Calculated properties

1. the gas-phase reaction [BH2Et]2 → 2 BH2Et: a collision-limit estimate on r2SCAN-D4//PBE0-D3(BJ) (remark: not checked against measurements) log10 k$_∞$ (s⁻¹), upper bound, 200 °C 3.9, log10 k$_∞$ (s⁻¹), upper bound, 300 °C 6.8, log10 k$_∞$ (s⁻¹), upper bound, 400 °C 8.8
2. gas-phase reaction RhH(CO)4 → Rh(CO)4 + H: RPBE//PBE0-D3(BJ) (remark: not checked against measurements) enthalpy change for the reaction at 298 K 253.4 kJ/mol
3. hexagonal osmium [P6$_3$/mmc], W$_{\mathrm{Os}}$ center: optB86b-vdW on r2SCAN geometries (remark: not checked against measurements) E$_{sol}$(W) vs. bulk W -0.36 eV
4. H-containing amorphous SiBCN (8 at.% H, simulated as Si$_{28}$B$_{24}$N$_{54}$C$_8$H$_{10}$), reaction Si-C + NH3 → Si-NH2 + H-C of one molecule with one Si-C bond, for one representative 1.82 Å Si–C bond, attacked Si coordinated by 3 N and 1 C, leaving C by 2 B and 2 Si, at 104°, 111° and 119° to the breaking bond: rev-vdW-DF2 on r2SCAN+rVV10 geometries (remark: not checked against measurements; the glass is a bond-switching model; other bonds change too; this glass's gap and easiest reactions may be those of defects) encounter complex energy relative to the infinitely separated molecule and glass 8.01 eV
5. Mo(110) with 5.4×10¹⁴ Cl/cm² on its terrace, etch step *MoCl2 + *Cl → MoCl3(g) (the Mo is an adatom, and takes Cl from the terrace), periodic surface cell, 1.12 nm² in area: r2SCAN+rVV10 (remark: not checked against measurements; a structure isn't fully relaxed) energy change of the surface reaction up to the adsorbed products, without desorption 0.77 eV
6. second transition state of Si-O bond breaking during aqueous etching of SiO$_2$ with HF (modeled by the Si(OSiH$_3$)(OH)$_2$-OSiH$_3$ cluster), no further explicit waters, etchant at 1 mol/L, associative path; at this point: Si-O breaks and H transfer: B3LYP-D4/C-PCM Si-O bond distance (bond to the leaving group) 1.900 Å, magnitude of the imaginary vibrational frequency 1339 cm⁻¹
7. the aqueous cleavage of the B-O bond of B(OH)2-OSi(OH)3 (a cluster model of borosilicate glass) by water (helped by H3PO4), 3 further explicit waters, etchant at 1 mol/L, associative path: PBE0-D3(BJ)/SMD//B3LYP-D4 (remark: this method missed its lab check) Gibbs energy of activation at 25 °C taken as the largest increase from the reactants or any preceding minimum 50.5 kJ/mol, log10 of the pseudo-first-order Eyring rate constant per bond in s⁻¹ at 25 °C and 1 mol/L etchant 3.9
8. the reaction Ru(CH3CH(CH2)CH3)Cl(CO)3* → RuCl(CO)3* + CH3CH(CH2)CH3* on Al-terminated RuAl(100): r2SCAN+rVV10//rev-vdW-DF2 (remark: this method puts whole depositions too far uphill) reaction energy relative to isolated adsorbed species, without coadsorbate interactions -0.74 eV
9. gaseous TiFCl, name: chlorofluorotitanium: B2GP-PLYP-D3(BJ)//ωB97X-D3(BJ) (remark: not checked against measurements; spin-contaminated) vertical first electron affinity 0.92 eV
10. (101)-oriented α-cristobalite SiO$_2$ with surface concentrations of 2.4 × 10¹⁴ OSi(CH3)3/cm² and 2.4 × 10¹⁴ OH/cm², B atom (bonded to 3 Cl, and to O of the surface) of intact adsorbed BCl3, θ = 0.61 nm⁻²: r2SCAN+rVV10 (remark: one of several forms of this termination; at best metastable, as a reacted form is lower) shortest B–Cl bond length 1.82 Å, maximum bond distance r$_{max}$(B–Cl) 1.83 Å, B(adsorbate)-O(surface) bond distance 1.61 Å, vertical offset Δz from the highest non-H atom of the pre-adsorption surface -2.0 Å
11. As–Te pair (neutral atoms, isolated), most stable electronic state found, E = 0 for the dissociated atoms: scalar-relativistic Hartree-Fock (remark: not checked against measurements) potential energy of interaction with the atoms 0.3 Å apart 10222.3 eV, potential energy of interaction with the atoms 0.35 Å apart 6930.9 eV, potential energy of interaction with the atoms 0.45 Å apart 3440.0 eV, potential energy of interaction with the atoms 0.5 Å apart 2484.4 eV, potential energy of interaction with the atoms 0.6 Å apart 1405.3 eV, potential energy of interaction with the atoms 0.7 Å apart 846.8 eV
12. clean Si(001)-2x1, reaction SiH4(g) → SiH3* + H* (dissociative adsorption) at neighbouring atoms of two dimers in one row (bare Si and bare Si), slab model with a 2.36 nm² lateral cell: transition-state theory on r2SCAN+rVV10 (remark: this method missed its lab check on barriers; a state with two lone dangling bonds may have a lower, spin-polarized form) log10(k/s⁻¹) from the adsorbed state at 800 °C 10.7, log10(k/s⁻¹) from the adsorbed state at 1000 °C 10.9
13. a-InGaZnO (In:Ga:Zn = 5:1:6), Zn atom (bonded to 4 O; to 5 O without the defect; 2.34 Å from the defect) at an O vacancy (charge 0; the missing O was bonded to 2 In and 2 Zn; nearest metals Zn at 2.1 Å, In at 2.3 Å, Zn at 2.3 Å, In at 2.5 Å and Zn at 2.9 Å): HSE06 on r2SCAN geometries (remark: such values missed their lab check; a learned potential made the glass; it may ionize in a larger cell) nuclear quadrupole coupling constant C_Q of ⁶⁷Zn 45.5 MHz
14. gas-phase dissociation As(SiMe3)Cl2 → AsCl2 + SiMe3: B2GP-PLYP-D3(BJ)//ωB97X-D3(BJ) (remark: not checked against measurements) energy required to break the bond at T = 0 K 2.77 eV
15. the reaction Ir(CH2CHCH2)* → Ir(CH2CCH2)* + H* on Si-terminated IrSi(011) (axes b < a < c): RPBE//rev-vdW-DF2 (remark: the barrier may be too low, as DFT didn't follow the whole path) reaction barrier measured from the adsorbed reactant 1.49 eV
16. gaseous Rh(cod), name: (1,5-cyclooctadiene)rhodium: r2SCAN-D4//ωB97X-D3(BJ) (remark: not checked against measurements; a ground state's spin is unsure) adiabatic electron affinity E$_{ea}$ 0.10 eV, vertical photodetachment energy of the anion 0.32 eV